Simulation summary

Formula & Symmetry & Functional & net spin moment [Bohr magnetons per atom] \\
\hline
Ca2ZrO4 & Pbam & r2SCAN meta-GGA & 0.00 \\
LaFe(BO3)2 & R-3 & r2SCAN+U & 0.00 \\